Compound & Space group & Case & Functional & Remark & Result \\
\hline
trigonal Fr$_2$KI$_3$ & P-3m1, #164 & - & DFT-PBEsol & - & bulk modulus 11 GPa \\
cubic SnSSe & F-43m, #216 & S-site Cl (Cl$_\text{S}$), 1 in 16 & vdW-DF-cx & doubtful: it includes the strain energy of another functional's geometry & substitution energy E$_{sub}$ -0.9 eV \\
tetragonal Rb$_2$TaSCl$_5$ & I4mm, #107 & S-site N (N$_\text{S}$), 1 in 4 & r2SCAN+D3(BJ)-ATM & - & substitution energy E$_{sub}$ 3.1 eV \\
tetragonal ZrIrPtZn & I-4m2, #119 & (100) surface plane, 6.1 Å film & DFT-r2SCAN & - & specific surface energy 2.2 J/m2 \\